r²SCAN+rVV10 gives Sb45Te55 glass (remark: a learned potential made the glass; its conductivities tend to be high) a Cahill-Pohl minimum thermal conductivity at 300 K of 0.23 W/(m K), a Cahill-Pohl minimum thermal conductivity at high temperature of 0.23 W/(m K), a longitudinal speed of sound of 2.20 km/s and a transverse speed of sound of 1.17 km/s.
r²SCAN+rVV10 predicts that 74.7SiO2·20SrO·5.3La2O3 glass (remark: a learned potential made the glass) has a Cahill-Pohl minimum thermal conductivity at 300 K of 0.88 W/(m K), a Cahill-Pohl minimum thermal conductivity at high temperature of 0.98 W/(m K), a longitudinal speed of sound of 4.90 km/s and a transverse speed of sound of 2.76 km/s.
r²SCAN+rVV10 predicts that P10Te10Se80 glass (remark: a learned potential made the glass; its conductivities tend to be high) has a Cahill-Pohl minimum thermal conductivity at 300 K of 0.24 W/(m K), a Cahill-Pohl minimum thermal conductivity at high temperature of 0.25 W/(m K), a longitudinal speed of sound of 2.12 km/s and a transverse speed of sound of 1.12 km/s.
r²SCAN+rVV10 predicts that amorphous Ta59Nb22Zr10Ga9 oxide (remark: a learned potential made the glass) has a Cahill-Pohl minimum thermal conductivity at 300 K of 0.78 W/(m K), a Cahill-Pohl minimum thermal conductivity at high temperature of 0.84 W/(m K), a longitudinal speed of sound of 4.13 km/s and a transverse speed of sound of 2.33 km/s.